Calculations on the band of the Si-O stretch of OH bonded to Si (mixed with the motion of the slab's own bonds; bend of OH bonded to Si; 7 modes per cell) at the reacting site before the step Hf-O-H* + HfCl4 → Hf-O-HfCl3* + HCl (earlier: HfCl4 binds at O-H and loses Cl as HCl, then H2O replaces the grafted group's Cl with OH, releasing HCl (three times)) on Q³ α-cristobalite SiO₂(101) surface (4.9 SiOH nm⁻²) (cell covering 1.6 square nanometres) with PBEsol (remark: not checked against measurements; rough, from few k-points) yield an infrared band strength per cell, summed over the two in-plane axes of 670 km/mol.